crystal  case  functional  remark  quadrupole coupling C_Q of ²H [MHz]  field-gradient asymmetry η
amorphous indium gallium zinc oxide with an atomic ratio of In:Ga:Zn = 3:1:2  H atom (of a hydroxyl; nearest O at 0.976 and 1.97 Å; its O has Zn at 2.08 Å (which has 5 O), In at 2.16 Å (6 O)) at interstitial H (charge +1; as a hydroxyl; nearest metals In at 2.4 Å, In at 2.4 Å, Ga at 2.4 Å, Zn at 2.6 Å and Zn at 3.2 Å)  r²SCAN  such values missed their lab check, which had only other elements; a learned potential made the glass  0.257  0.07